Calculated properties

compound; space group; case; functional; remark; result; experiment
NiPd3Be; P4mm; -; DFT-r2SCAN; the magnetic order is undecided; net magnetization 0.0 μB/atom; -
CsAu3Te2; P-3m1; -; r²SCAN+rVV10; -; atomic volume 33 Å3/atom; -
Li3Y2AsP2; R-3m; -; DFT-r2SCAN; -; "volumetric mass density 3.81 g/cc; ΔE vs. competing phases 16 meV per atom; cohesive energy (E_coh) 4.16 eV/atom"; -
Rb2AuGaCl6; Fm-3m; -; r²SCAN+rVV10; -; ΔH_f -1.5 eV/atom; -
KTi2VO6; Cmcm; -; r²SCAN+rVV10; -; ΔH_f -3.0 eV/atom; -
PtIn2Cl6; Fm-3m; -; r²SCAN+rVV10; -; ΔH_f -0.9 eV/atom; -
Tl2Co3S4; Ibam; -; r²SCAN+rVV10; -; ΔH_f -0.4 eV/atom; -
Sr2CoH5; I4mm; -; DFT-PBE; -; ΔH_f -0.5 eV/atom; -
KLiMgCl4; I-4; -; DD-r²SCANH; -; bandgap difference (lowest direct − fundamental, DD-r2SCANH) 0.00 eV; -
U3Pt2Si4; P-62m; -; DFT-r2SCAN; the magnetic order is undecided; "largest site-resolved magnetic moment 2.33 μ_B; saturation magnetic polarisation J_s 0.18 T; modulus of the electron spin polarization P(E_F) 23 %; lowest energy among non-FM spin configurations, referenced to FM -16 meV per magnetic atom"; -
manganese antimony nitride; P-4m2; -; DFT-r2SCAN; -; "largest site-resolved magnetic moment 3.78 μ_B; saturation magnetic polarisation J_s 0.00 T; modulus of the electron spin polarization P(E_F) 0.0 %; lowest energy among non-FM spin configurations, referenced to FM -338 meV per magnetic atom"; Mn3SbN (T1 tetragonal (c/a > 1), P4/mmm): ordered moment = 4.3 μB (for Mn, Mn(I,II) sites, total moment, neutron diffraction)
Rb2PoF6; I4/m; -; PBE0; -; atomic volume 28 Å3/atom; -
Cs2PbSn; Pnn2; -; r²SCAN+rVV10; -; net magnetization 0.0 μB/atom; -
WCr3B4; Imm2; without spin polarization; DFT-PBE; -; calculated bandgap energy 0.0 eV; -
LiLuOF2; P2_1/c; gap: HSE06, wavelength: 589, thickness: 500; r²SCAN with independent particles and HSE06's gap, at 589 nm; -; "sub-direct-gap refractive index n(589 nm) 1.67; double refraction at 589 nm (if that is longer than the direct-gap wavelength) 0.045"; -
FeClF2; I4_1/amd; -; r²SCAN+U; -; "largest site-resolved magnetic moment 3.99 μ_B; saturation magnetic polarisation J_s 0.00 T; lowest energy among non-FM spin configurations, referenced to FM -102 meV per magnetic atom"; -